{"formula": "ordered Ga0.5Al0.5F3", "sg": "R-3, #148", "xc": "r2SCAN meta-GGA", "nearest-neighbour bond length d(Al–F) [Å]": 1.81, "nearest-neighbour bond length d(Ga–F) [Å]": 1.89}
{"formula": "UCaLiF8", "sg": "I-4, #82", "xc": "r²SCAN+U", "nearest-neighbour bond length d(Li–F) [Å]": 1.90, "nearest-neighbour bond length d(U–F) [Å]": 2.17, "nearest-neighbour bond length d(Ca–F) [Å]": 2.29}
{"formula": "BiYO4", "sg": "P2/c, #13", "xc": "r2SCAN meta-GGA", "nearest-neighbour bond length d(Bi–O) [Å]": 2.03, "nearest-neighbour bond length d(Y–O) [Å]": 2.30}
{"formula": "Ru3SrO9", "sg": "P21/m, #11", "xc": "r2SCAN meta-GGA", "nearest-neighbour bond length d(Ru–O) [Å]": 1.85, "nearest-neighbour bond length d(Sr–O) [Å]": 2.49}
{"formula": "MgCdZn2S4", "sg": "I-42m", "xc": "r2SCAN meta-GGA", "nearest-neighbour bond length d(Zn–S) [Å]": 2.35, "nearest-neighbour bond length d(Mg–S) [Å]": 2.43, "nearest-neighbour bond length d(Cd–S) [Å]": 2.53}
{"formula": "Fe8Mn3ZnO16", "sg": "R3m, #160", "xc": "r²SCAN+U", "nearest-neighbour bond length d(Zn–O) [Å]": 1.98, "nearest-neighbour bond length d(Mn–O) [Å]": 2.00, "nearest-neighbour bond length d(Fe–O) [Å]": 2.03}
{"formula": "InSc8S4", "sg": "I4/m, #87", "xc": "r2SCAN meta-GGA", "nearest-neighbour bond length d(Sc–S) [Å]": 2.49, "nearest-neighbour bond length d(Sc–In) [Å]": 3.16}
{"formula": "ZnMnTe2", "sg": "P-4m2", "xc": "r²SCAN+rVV10", "nearest-neighbour bond length d(Zn–Te) [Å]": 2.64, "nearest-neighbour bond length d(Mn–Te) [Å]": 2.70}
{"formula": "RhMnP", "sg": "P-62m, #189", "xc": "r2SCAN meta-GGA", "nearest-neighbour bond length d(Rh–P) [Å]": 2.34, "nearest-neighbour bond length d(Mn–P) [Å]": 2.54}
{"formula": "Ni2SnP", "sg": "Pnma", "xc": "r2SCAN meta-GGA", "nearest-neighbour bond length d(Ni–P) [Å]": 2.18, "nearest-neighbour bond length d(Ni–Sn) [Å]": 2.57}
{"formula": "elpasolite ScKCs2Cl6", "xc": "r²SCAN+rVV10", "nearest-neighbour bond length d(Sc–Cl) [Å]": 2.48, "nearest-neighbour bond length d(K–Cl) [Å]": 2.93, "nearest-neighbour bond length d(Cs–Cl) [Å]": 3.83}
{"formula": "MnLi2F6", "sg": "P-3m1, #164", "xc": "r²SCAN+U", "nearest-neighbour bond length d(Mn–F) [Å]": 1.81, "nearest-neighbour bond length d(Li–F) [Å]": 1.97}
{"formula": "AlNb2C MAX phase", "xc": "r2SCAN meta-GGA", "nearest-neighbour bond length d(Nb–C) [Å]": 2.18, "nearest-neighbour bond length d(Nb–Al) [Å]": 2.87}
{"formula": "MoFeLiO4Cl", "sg": "P21/m, #11", "xc": "r²SCAN+U", "nearest-neighbour bond length d(Mo–O) [Å]": 1.74, "nearest-neighbour bond length d(Fe–O) [Å]": 2.02, "nearest-neighbour bond length d(Li–O) [Å]": 2.08, "nearest-neighbour bond length d(Fe–Cl) [Å]": 2.50}
{"formula": "IrIn2O6", "sg": "Pnnm, #58", "xc": "r2SCAN meta-GGA", "nearest-neighbour bond length d(Ir–O) [Å]": 1.88, "nearest-neighbour bond length d(In–O) [Å]": 2.10}
{"formula": "AsTeSe", "sg": "C2/m, #12", "xc": "r²SCAN+rVV10", "nearest-neighbour bond length d(As–Se) [Å]": 2.37, "Te–Te nearest-neighbor distance [Å]": 2.76}